crystal & space group & functional & inelastic lifetime τ of 2 eV electrons in the G0W0 approximation [fs] & electron inelastic mean free path λ at 2 eV in the G0W0 approximation [nm] & electron inelastic mean free path λ at 5 eV in the G0W0 approximation [nm] & quasihole lifetime at 2 eV from one-shot GW [fs] & G0W0 hole inelastic mean free path at 2 eV [nm] \\
\hline
BiTe2 (bismuth telluride) & No. 164 & G₀W₀@r²SCAN & 12.0 & 11.8 & 2.7 & 4.0 & 4.4 \\